At the r²SCAN level, LaMgGa2Al2 in P-3m1 shows an ω_p of 4.63 eV, a root-mean-square Fermi velocity of 7.40 ×10⁵ m/s, a ρ_0λ product of 18.4 ×10⁻¹⁶ Ω m², a lowest plasma frequency ω_p of 2.25 eV, a largest principal value of ω_p of 5.45 eV and a ρλ product along the best axis of 13.7 ×10⁻¹⁶ Ω m². According to r²SCAN, Pd6AgAl in P4/mmm has an ω_p of 5.57 eV, a root-mean-square Fermi velocity of 4.47 ×10⁵ m/s, a ρ_0λ product of 8.75 ×10⁻¹⁶ Ω m², a lowest plasma frequency ω_p of 5.57 eV, a largest principal value of ω_p of 5.58 eV and a ρλ product along the best axis of 8.40 ×10⁻¹⁶ Ω m². According to r²SCAN, Ni2Hf3Sc in Pmc21 has an ω_p of 2.39 eV, a root-mean-square Fermi velocity of 2.85 ×10⁵ m/s, a ρ_0λ product of 26.7 ×10⁻¹⁶ Ω m², a lowest plasma frequency ω_p of 1.47 eV, a largest principal value of ω_p of 3.43 eV and a ρλ product along the best axis of 14.1 ×10⁻¹⁶ Ω m². At the r²SCAN level, Zn6Rh5Mg in Immm shows an ω_p of 4.46 eV, a root-mean-square Fermi velocity of 5.94 ×10⁵ m/s, a ρ_0λ product of 16.4 ×10⁻¹⁶ Ω m², a lowest plasma frequency ω_p of 4.13 eV, a largest principal value of ω_p of 4.98 eV and a ρλ product along the best axis of 14.7 ×10⁻¹⁶ Ω m². At the r²SCAN level, ScHf2As3 in C2/m shows an ω_p of 2.99 eV, a root-mean-square Fermi velocity of 4.58 ×10⁵ m/s, a ρ_0λ product of 26.6 ×10⁻¹⁶ Ω m², a lowest plasma frequency ω_p of 2.51 eV, a largest principal value of ω_p of 3.44 eV and a ρλ product along the best axis of 20.7 ×10⁻¹⁶ Ω m². At the r²SCAN level, Ga2Ru2Sc in P4/mbm shows an ω_p of 3.35 eV, a root-mean-square Fermi velocity of 4.49 ×10⁵ m/s, a ρ_0λ product of 21.0 ×10⁻¹⁶ Ω m², a lowest plasma frequency ω_p of 3.30 eV, a largest principal value of ω_p of 3.45 eV and a ρλ product along the best axis of 18.8 ×10⁻¹⁶ Ω m². At the r²SCAN level, Ga4Au3PtCa2 in P-4m2 shows an ω_p of 5.24 eV, a root-mean-square Fermi velocity of 7.43 ×10⁵ m/s, a ρ_0λ product of 14.0 ×10⁻¹⁶ Ω m², a lowest plasma frequency ω_p of 2.30 eV, a largest principal value of ω_p of 6.20 eV and a ρλ product along the best axis of 10.1 ×10⁻¹⁶ Ω m². According to r²SCAN, ZnIr2Ca3 in R-3c has an ω_p of 3.71 eV, a root-mean-square Fermi velocity of 5.55 ×10⁵ m/s, a ρ_0λ product of 21.8 ×10⁻¹⁶ Ω m², a lowest plasma frequency ω_p of 2.23 eV, a largest principal value of ω_p of 5.60 eV and a ρλ product along the best axis of 10.2 ×10⁻¹⁶ Ω m².